Calculations on orthorhombic Mn2BaN3 in Cmcm, No. 63 with r²SCAN (remark: metallic, and in good metals electrons carry most of the heat) yield a bulk over shear modulus of 2.90, a longitudinal sound speed of 4.00 km/s, a transverse sound speed of 1.95 km/s, a mean sound speed of 2.19 km/s, a Debye temperature of 261 K and a minimum lattice thermal conductivity of 0.70 W/(m K).